Calculated properties

- BaNi2Sn (space group R-3m), 119Sn Mössbauer spectrum: r2SCAN δ(Sn) relative to CaSnO3 or SnO2 1.56 mm/s, quadrupole splitting ΔEQ of Sn -1.58 mm/s, electric field gradient Vzz at Sn 19.0 ×10²¹ V/m², asymmetry parameter of the electric field gradient at Sn 0.00
- trigonal Sr2MgSn6 (space group P-3m1, No. 164), Sn-119 Moessbauer spectrometry: r2SCAN δ(Sn) relative to CaSnO3 or SnO2 2.34 mm/s, quadrupole splitting ΔEQ of Sn 0.99 mm/s, electric field gradient Vzz at Sn -10.6 ×10²¹ V/m², asymmetry parameter of the electric field gradient at Sn 0.91
- cubic CaPd4Sn12 (space group Im-3, No. 204), Sn-119 Moessbauer spectrometry: r2SCAN δ(Sn) relative to CaSnO3 or SnO2 2.27 mm/s, quadrupole splitting ΔEQ of Sn 0.75 mm/s, electric field gradient Vzz at Sn 7.93 ×10²¹ V/m², asymmetry parameter of the electric field gradient at Sn 0.98
- Y5Rh2Sn (space group I4/mcm), 119Sn Mössbauer spectrum: r2SCAN δ(Sn) relative to CaSnO3 or SnO2 1.76 mm/s, quadrupole splitting ΔEQ of Sn 0.21 mm/s, electric field gradient Vzz at Sn -2.53 ×10²¹ V/m², asymmetry parameter of the electric field gradient at Sn 0.00